When Cd4 Se2 Te3 Zn1 (Imm2) is calculated with r²SCAN, the electron effective mass is 0.09 m_e. When ordered Sc₂In₀.₅Ga₀.₅ (Amm2) is calculated with SG4, the N(E) within ~0.4 eV of E_F is 1.184 states/eV per atom. When the neutral point defect V_Co (site 1 of 2) in Al5 Co4 Fe1 (P4/mmm) (40-atom supercell, elemental reference states) is calculated with MACE-MPA-0 (machine-learned potential), the E_form is 1.30 eV. We ran OFR2 on Y substituting for Ta in TaSn3SSe7 (P3m1) (1 in 4) and found that its N(E) within ~0.4 eV of E_F is 0.155 states/eV per atom. We ran rVV10 on Ga1 I1 Y1 (P-3m1) and found that its calculated electronic band gap is 0.00 eV. We ran r²SCAN on a neutral N vacancy (site 1 of 4) in Al3N2As (P3m1) (48-atom cell) and found that its mean outward relaxation of the nearest neighbours around the defect is -0.119 Å and its largest host-atom relaxation distance is 0.564 Å. When Ir5 Sr1 Zn7 (C2) is calculated with r²SCAN, the N(E) within ~0.4 eV of E_F is 0.527 states/eV per atom. When Ir substituting for Rh in HfRhNi2 (P4/mmm) (1 in 8) is calculated with r²SCAN, the energy of substitution is -0.04 eV.